{"formula": "yttrium gold antimonide (Y4Au3Sb)", "sg": "I4/mmm", "xc": "PET-MAD-S 1.6 (machine-learned potential)", "formation energy per atom [eV/atom]": -0.9}
{"formula": "barium gold lead arsenide (Ba2Au3Pb4As)", "sg": "P-4m2", "xc": "r2SCAN+SOC", "volume [Å3/atom]": 29}
{"formula": "tungsten titanium molybdenum sulfide (W2TiMoS8)", "sg": "P3m1", "case": "-1.6% biaxial strain in the (0001) plane", "xc": "HSE06", "calculated VBM–CBM gap [eV]": 0.0}
{"formula": "BrEu2P", "sg": "R-3m", "case": "+2% uniaxial strain along [11-20], other dimensions held", "xc": "r²SCAN", "average band velocity magnitude at E_F [10⁵ m/s]": 0.461, "spin polarisation in the vicinity of the Fermi level [%]": 97.47, "maximum site-projected spin moment [Bohr magnetons]": 6.527}
{"formula": "SnHg2F6", "sg": "P-62m", "xc": "r²SCAN", "D_calc [g/cm3]": 7.270, "mean nearest-neighbour distance [Å]": 2.134, "cell length a [Å]": 5.173, "lattice constant c [Å]": 6.248, "mean bond length between the Hg site and its 6 nearest neighbours [Å]": 2.592}
{"formula": "gallium selenide (Ga3Se2)", "sg": "R-3m", "xc": "HSE06", "D(E) averaged from about 0.2 eV below to about 0.2 eV above E_F [states/eV per atom]": 0.219}
{"formula": "CdCrIO6", "sg": "P-31m", "xc": "PBEsol+DMFT", "maximum PM-phase persistent d-shell moment [Bohr magnetons]": 1.949, "max. d-shell μ_inst [Bohr magnetons]": 2.480, "ratio of the quasiparticle effective mass to the band mass": 2.825}
{"formula": "barium hafnium oxide (Ba4Hf3O10)", "sg": "I4/mmm", "case": "-3% uniaxial strain along [001], other dimensions held", "xc": "HSE06", "mean nearest-neighbour distance [Å]": 2.206, "shortest O nearest-neighbour distance [Å]": 2.029, "d_max from O to its first coordination shell [Å]": 2.078}
{"formula": "AsCu2LaP", "sg": "Fmm2", "xc": "r²SCAN", "calculated VBM–CBM gap [eV]": 0.0}
{"formula": "Mg2Cd2ZnSe5", "sg": "R3m", "xc": "r²SCAN", "CBM effective mass [m_e]": 0.23}
{"formula": "Mn-Ir-Sn compound MnIr2Sn", "sg": "Fm-3m", "xc": "MACE-MPA-0 (machine-learned potential)", "formation energy per atom [eV/atom]": -0.1}
{"formula": "Mn-Ag-Sn compound MnAg2Sn", "sg": "Fm-3m", "xc": "r²SCAN", "net magnetic moment μ [μB/atom]": 1.1}